First-principles data

| crystal | symmetry | functional | wavenumber of the lowest-lying optical phonon at the Brillouin zone centre (negative if imaginary) [cm-1] |
|---|---|---|---|
| Ba1 Lu1 Te2 | #123 | MACE-MPA-0 (machine-learned potential) | -29.10 |